Computed values

At the PBE+D3(BJ) level, hexagonal I1 In2 Sb1 (P6_3mc, no. 186) ((0001)-plane biaxial strain: +2%, cell clamped out of plane) shows a strain energy of 4.875 meV/atom and an avg. in-plane stress (+ = tension) of 0.938 GPa.

At the rev-vdW-DF2 level, trigonal S1 Se2 Te1 Ti2 (P3m1, no. 156) ((0001) in-plane biaxial strain of +3%) shows a strain energy of 14.39 meV/atom and an avg. in-plane stress (+ = tension) of 3.223 GPa.